DFT results

DFT (r2SCAN) gives orthorhombic HfCaO3 (Pnma) an E_f of -3.68 eV atom⁻¹. Measurements on HfCaO3 (Pnma) find a formation enthalpy of -433 kcal/mol (298 K).